First-principles data

| Crystal | System | Theory | Remark | Minimum bond distance r_min(F–In) [Å] | Largest bond length d(F–In) [Å] |
|---|---|---|---|---|---|
| In₂O₃(111) (bixbyite, fluorinated, F coverage 10.1 nm⁻²) | surface F atom (bonded to 3 In; 1.2 Å below the surface's top heavy atom; one of 4 alike) | r2SCAN+rVV10 | one of several forms of this termination | 2.15 | 2.28 |